First-principles data

r²SCAN, of the electrons alone, at long wavelengths gives orthorhombic Er3GaS6 in Cmc21, #36 a refractive index of 2.454 and a birefringence of 0.060.

r²SCAN, of the electrons alone, at long wavelengths gives tetragonal F4MgTl2 in I4/mmm, #139 a refractive index of 1.822 and a birefringence of 0.050.